{"compound": "amorphous In-Ga-Zn oxide (In:Ga:Zn = 4:1:1)", "system": "O atom (bonded to 2 In and 2 Ga at 1.87 to 2.26 Å), defect-free, quenched sample 5", "method": "HSE06 on r2SCAN geometries", "remark": "such values missed their lab check; a learned potential made the glass; the sign means little, as η is near 1", "¹⁷O C_Q [MHz]": -0.97}
{"compound": "amorphous In-Zn mixed oxide with a molar In-to-Zn ratio of 2:1", "system": "O atom (bonded to 2 In and 2 Zn; 2.90 Å from the defect) at interstitial H (charge +1; as a hydroxyl; nearest metals In at 2.6 Å, In at 2.6 Å, In at 2.6 Å, In at 2.7 Å and Zn at 2.8 Å)", "method": "LAK on r2SCAN geometries", "remark": "such values missed their lab check; a learned potential made the glass; includes a lasting rearrangement of the glass", "¹⁷O C_Q [MHz]": -3.36}
{"compound": "amorphous form of Ga2O3", "system": "O atom (bonded to 3 Ga at 1.89 to 1.92 Å) (the lower in coupling of 2 such), melt-quench model no. 8, without defects", "method": "HSE06 on r2SCAN geometries", "remark": "such values missed their lab check; a learned potential made the glass", "¹⁷O C_Q [MHz]": 5.69}
{"compound": "amorphous In-Zn oxide (In:Zn = 5:1)", "system": "O atom (bonded to 4 In; 3.14 Å from the defect) at an O vacancy (charge 0; the missing O was bonded to 2 In and 1 Zn; nearest metals Zn at 1.7 Å, In at 2.1 Å, In at 2.5 Å, Zn at 2.7 Å and In at 3.0 Å)", "method": "HSE06 on r2SCAN geometries", "remark": "such values missed their lab check; a learned potential made the glass; it may ionize in a larger cell", "¹⁷O C_Q [MHz]": 3.74}
{"compound": "amorphous Ga-Zn oxide (Ga:Zn = 1:1)", "system": "O atom (bonded to 2 Ga and 2 Zn at 1.89 to 2.28 Å) (the higher in coupling of 2 such), defect-free, quenched sample 4", "method": "HSE06 on r2SCAN geometries", "remark": "such values missed their lab check; a learned potential made the glass", "¹⁷O C_Q [MHz]": 4.18}
{"compound": "amorphous In-Zn mixed oxide with a molar In-to-Zn ratio of 1:5", "system": "O atom (bonded to 1 In and 2 Zn; 3.62 Å from the defect) at an O vacancy holding one H (charge -1; as H on metal; the missing O was bonded to 4 Zn; nearest metals Zn at 1.7 Å, Zn at 1.8 Å, Zn at 1.9 Å, Zn at 2.1 Å and Zn at 3.2 Å)", "method": "DFT (r2SCAN)", "remark": "such values missed their lab check; a learned potential made the glass; it may ionize in a larger cell; metals trap two of the electrons, and in HSE06 such forms are almost never as stable as charge +1", "¹⁷O C_Q [MHz]": -4.01, "η (EFG)": 0.75}
{"compound": "amorphous indium gallium zinc oxide with an atomic ratio of In:Ga:Zn = 1:2:1", "system": "O atom (bonded to 2 In and 1 Ga at 1.82 to 2.16 Å), melt-quench model no. 7, without defects", "method": "HSE06 on r2SCAN geometries", "remark": "such values missed their lab check; a learned potential made the glass", "¹⁷O C_Q [MHz]": 5.59}
{"compound": "amorphous Ga-Zn oxide (Ga:Zn = 5:1)", "system": "O atom (bonded to 3 Ga; 2.39 Å from the defect) at interstitial H (charge +1; as a hydroxyl; nearest metals Ga at 2.3 Å, Ga at 2.4 Å, Ga at 2.7 Å, Ga at 2.9 Å and Ga at 3.1 Å)", "method": "HSE06 on r2SCAN geometries", "remark": "such values missed their lab check; a learned potential made the glass", "¹⁷O C_Q [MHz]": 6.11}